With r2SCAN+rVV10, we obtain for Hg3Ca in P63/mmc a net magnetization of 0.00 μB/atom.

With r2SCAN, from the optical spectrum, we obtain for Au2Mg5Ba in Immm an intraband plasma frequency of 4.88 eV.

With r2SCAN, we obtain for a (101) slab of NiScGe in Pnma (no spin) a specific surface energy of 1.42 J/m^2.

With r2SCAN, we obtain for a (013) slab of Cu4Ca3Si4 in Immm a specific surface energy of 1.20 J/m^2.

With r2SCAN, we obtain for Cr2MnK2S6 in C2/m (remark: the magnetic order is undecided) a largest local moment of 3.17 μB, a μ_0M_s of 0.44 T and an E(lowest non-FM order) − E(FM) of 0.0 meV per magnetic atom.

Calculations on ordered ZnTe0.2Se0.8 in I-4m2 with r2SCANh yield an enthalpy of formation of -0.83 eV/atom.

Calculations on TiSiO3 in C2/m with Boltzmann equation in r2SCAN+U+rVV10 yield a κC/(κP + κC) at T = 300 K (r2SCAN+U phonon BTE) of 1.27 % and a r2SCAN+U BTE mode-averaged phonon linewidth normalized by frequency at 300 K of 0.94 %.

With r2SCAN+rVV10, we obtain for Cu2ZnSiSe2S2 in C2 a lowest Γ-point optical vibrational wavenumber of 63 1/cm, a max. Gamma-point phonon frequency (incl. LO/TO splitting) of 491 1/cm and a highest principal value of the static permittivity tensor ε(0) of 9.82.